Computed values

Within one-shot HSE06 on r²SCAN+rVV10 orbitals and geometries, an unsupported 4-cation-layer slab model of the brookite TiO2 (111) surface (Miller indices referred to a 9.2 × 5.4 × 5.1 Å cell, 7 H2O adsorbed per 74 Å² surface cell on each side) (remark: not checked against measurements; these methods wrongly put other TiO2 phases below rutile) is found to have a ΔE vs. bulk rutile (P42/mnm) + free H2O at 0 K of -138.5 meV per cation and a ΔE_bulk of the parent crystal vs. rutile (P42/mnm) of -42.7 meV per cation.